Calculations on MgTiIrGa in F-43m, No. 216 with DFT (r2SCAN) yield a single-axis rms displacement u$_{rms}$ (Mg, 298 K) of 0.088 Å, a single-axis rms displacement u$_{rms}$ (Ti, 298 K) of 0.068 Å, a single-axis rms displacement u$_{rms}$ (Ir, 298 K) of 0.067 Å and a single-axis rms displacement u$_{rms}$ (Ga, 298 K) of 0.077 Å.
Calculations on Cu2CrS4 in P-42m with r2SCAN+rVV10 yield a single-axis rms displacement u$_{rms}$ (Cu, 298 K) of 0.119 Å, a single-axis rms displacement u$_{rms}$ (Cr, 298 K) of 0.090 Å and a single-axis rms displacement u$_{rms}$ (S, 298 K) of 0.112 Å.